First-principles data

r2SCAN gives Sc2GaAlO6 (R3) a calculated lowest direct band-gap energy E_dir of 5.483 eV. PBE predicts that tetragonal Hf2 K1 O6 Sc1 (P4/mmm) has a m_h* (harmonic average over directions) of 1.230 m0.